Simulation summary

compound; space group; system; functional; E_strained − E_unstrained [meV per atom]; uniaxial stress (tension positive) [GPa]
SiC; P63/mmc; +2% [11-20] uniaxial strain; non-SCC DFTB (tight binding); 5.703; 7.911